Computed values

HSE06, of the electrons alone, at long wavelengths predicts that MgZr2O5 in Cmcm has a linear birefringence of 0.070 and a refractive index n of 1.878. r2SCAN, of the electrons alone, at long wavelengths predicts that Sc3YO6 in #11 has a linear birefringence of 0.082 and a refractive index n of 2.125.